Calculated properties

1. MoPd6Sn (P4/mmm): r²SCAN Mo 4d projected DOS at the Fermi level (states/eV per Mo atom) 1.64, Pd 4d projected DOS at the Fermi level (states/eV per Pd atom) 0.30, Sn 5s projected DOS at the Fermi level (states/eV per Sn atom) 0.029, Sn 5p projected DOS at the Fermi level (states/eV per Sn atom) 0.54
2. BaFeAtO6 (P312): r2SCAN+U conduction-band density-of-states effective mass 0.82 m_e, conduction-band effective DOS at 300 K 1.9e+19 cm^-3, E(next same-spin CB) − E(lowest CB) 0.59 eV, effective mass of a hole (m*h) 10 m_e, hole DOS effective mass 12 m_e, effective density of states at the valence band edge at 300 K 1.1e+21 cm^-3
3. Rb2Sr2NpO6 (C2/m): r²SCAN energy above the convex hull 13 meV per atom, cohesion energy 5.20 eV atom⁻¹, mass per unit volume 5.12 g/cm3, E_form (SOC) -2.818 eV atom⁻¹
4. BaPd2Cu3 (P6/mmm): r²SCAN mean Bader basin volume V_Bader of Ba 23.4 Å³, mean Bader basin volume V_Bader of Pd 18.6 Å³, mean Bader basin volume V_Bader of Cu 15.1 Å³
5. GaSeI (Pca2_1): r2SCAN+rVV10 hole effective mass along [001] 0.61 m_e, hole mass along the a-axis 2.7 m_e, hole effective mass along b 5.5 m_e
6. GaSn2 (R-3m): r²SCAN electric field gradient (EFG) Vzz at gallium nuclei -6.83 ×10²¹ V/m², Ga quadrupolar asymmetry parameter ηQ 0.02, Ga NQCC (absolute value) 28.3 MHz, max. NQR freq. (Ga) 14.1 MHz, electric field gradient (EFG) Vzz at tin nuclei -7.83 ×10²¹ V/m², Sn quadrupolar asymmetry parameter ηQ 0.02
7. Zn3As2 (P4_2/nmc): r²SCAN formation energy -0.22 eV atom⁻¹; vs measured: formation enthalpy = -136 kJ/mol
8. AgAu5Zn8 (I-4): r²SCAN width of the hyperbolic region 0.00 eV, mean imaginary dielectric constant ε₂ due to interband transitions at wavelengths of 800 to 2500 nm 70
9. Hf2Co2Cu (Immm): r2SCAN with spin–orbit coupling mL(Hf) with spins along the c direction -0.002 μ_B, mL(Co) with spins along the c direction 0.045 μ_B, μ_orb of Hf (spins ∥ a) -0.005 μ_B, μ_orb of Co (spins ∥ a) 0.037 μ_B
10. Sc4Co3Au (P4/mmm): r²SCAN d(log moment)/d(log volume) 1.71, inverse volume compressibility 103 GPa
11. FeMoO4 (P2/c): r2SCAN+U average QTAIM charge of Fe 1.58 e, average QTAIM charge of Mo 2.88 e, average QTAIM charge of O -1.11 e
12. VCoAs (P-62m): r²SCAN electron occupation of the 3d subshell per vanadium atom 4.0, V 3d-band center vs. EF (occupied states) -2.00 eV, electron occupation of the 3d subshell per cobalt atom 8.0, Co 3d-band center vs. EF (occupied states) -2.06 eV, electron occupation of the 4s subshell per arsenic atom 1.5, As 4s-band center vs. EF (occupied states) -12.78 eV
13. Y6Ag2N (P2_1/c): r²SCAN Y–N nearest-neighbor distance 2.41 angstrom, Y–Ag nearest-neighbor distance 2.86 angstrom
14. BaPdAlSi2 (I-4m2): r²SCAN Pd NQCC (absolute value) 45.1 MHz, max. NQR freq. (Pd) 13.5 MHz, electric field gradient (EFG) Vzz at aluminum nuclei -1.35 ×10²¹ V/m², Al quadrupolar asymmetry parameter ηQ 0.00, Al NQCC (absolute value) 4.79 MHz, max. NQR freq. (Al) 1.44 MHz
15. Ba2As2TeO9 (P-1): r2SCAN shifted to the HSE06 gap lowest photon energy with direct absorption coefficient α_dir ≥ 1 μm⁻¹ 5.14 eV, calculated blueshift of the absorption onset from the bandgap 0.00 eV, lowest photon energy with direct absorption coefficient α_dir ≥ 10 μm⁻¹ 5.48 eV, direct-transition absorption coefficient α(589 nm) 0.00 per μm, ideal solar cell efficiency for a 0.5 μm thick absorber with direct absorption only 0.0 %
16. Ti2Ga3Al3 (Pmmm): r²SCAN plasma energy 5.48 eV, root-mean-square Fermi velocity 5.70 ×10⁵ m/s, ρλ 10.7 ×10⁻¹⁶ Ω m², plasma frequency along the direction where it is lowest 5.26 eV, max. plasma freq. 5.71 eV, ρ0λ along the best axis 10.4 ×10⁻¹⁶ Ω m²